Calculated properties

Compound	Symmetry	Case	Method	Remark	on-site force constant of P along the softest direction [eV/Å²]	Intermediate principal value of the onsite force-constant tensor Φ_ii of the phosphorus atom [eV/Å²]	P self-force constant along the stiffest principal axis [eV/Å²]
wurtzite beryllium oxide	P6₃mc	P dopant on a Be site (P(Be)), charge +1	GGA-PBEsol	from a small supercell, whose images affect the defect strongly; rough, as an atom is too loosely held to be harmonic	19.1	24.1	28.5